Computed values

the reaction CH3CH2I* → CH2CH2I* + H* on Mo(110) precovered with 10.7 O per nm², 1.12 nm² cell by r2SCAN+rVV10//rev-vdW-DF2 (remark: the same calculation in rev-vdW-DF2 missed its lab check on clean surfaces' barriers; the layer has a lower arrangement that the search missed; the barrier may be too high, as the path starts above the reactants' lowest state; the layer rearranges into a higher form than its reference, and a lower one may exist; any barrier to entering the layer is left out; further bonds break past the saddle) → transition-state energy relative to the gas-phase reactant -0.13 eV
SiH(CH3)3* → SiH(CH3)2* + CH3* on Ru(0001) precovered with 9.8 O atoms/nm², supercell area of 1.02 nm² by r2SCAN+rVV10//rev-vdW-DF2 (remark: the same calculation in rev-vdW-DF2 missed its lab check on clean surfaces' barriers; the barrier may be too high, as the path starts above the reactants' lowest state; the layer rearranges into a higher form than its reference, and a lower one may exist; any barrier to entering the layer is left out; DFT didn't follow the whole path) → transition-state energy relative to the gas-phase reactant -0.12 eV
reaction RhCp(CO)2* → Rh(cyclo[CCHCHCHCH])(CO)2* + H* on Rh(100) by rev-vdW-DF2 (remark: this method missed its lab check) → transition-state energy relative to the gas-phase reactant -3.62 eV